Computed values

Task: estimate the r²SCAN+rVV10 with HSE06 band edges result for the CaSnO₃(01-12) [R-3]/Ba₄Ta₂O₉(0001) [P6₃/m] heterointerface.
Answer: VBO (CaSnO₃ relative to Ba₄Ta₂O₉) -0.66 eV and CBO (CaSnO₃ relative to Ba₄Ta₂O₉) -1.46 eV

Q: What does r²SCAN+rVV10 with dielectric-dependent hybrid r²SCAN band edges give for the ZnS(110) [F-43m]/CuAlSe₂(110) [I-42d] heterointerface?
A: The VBO (ZnS relative to CuAlSe₂) is -1.29 eV.